First-principles data

With optB88-vdW, we obtain for La incorporated on the Ta sublattice (La_Ta) in beta-TaNO (site fraction 1/8) (remark: doubtful: it includes the strain energy of another functional's geometry) a substitution energy E_sub of 2.26 eV.
With MACE-MPA-0 (machine-learned potential), we obtain for P incorporated on the Te sublattice (P_Te) in hexagonal Pt2Te (space group P63/mmc, no. 194) (site fraction 1/8) a substitution energy E_sub of -0.31 eV.
With SOGGA11, we obtain for I incorporated on the Te sublattice (I_Te) (site 3 of 5) in trigonal ordered WSe0.75Te1.25 (space group P3m1, no. 156) (site fraction 1/15) (remark: doubtful: it includes the strain energy of another functional's geometry) a substitution energy E_sub of 1.77 eV.
Calculations on As substituting for N (site 2 of 4) in Ga5Al3N4P4 (space group R3m) (1 in 12) with PET-OMat-S+D3(BJ) (machine-learned potential) yield a substitution energy E_sub of 0.48 eV.